Computed values

IrCoCaB₂ [I4̄m2]
functional: r2SCAN
partial DOS of Ca 3d states at EF per eV and Ca atom: 0.13
partial DOS of Co 3d states at EF per eV and Co atom: 0.23
partial DOS of Ir 5d states at EF per eV and Ir atom: 0.088
partial DOS of B 2p states at EF per eV and B atom: 0.11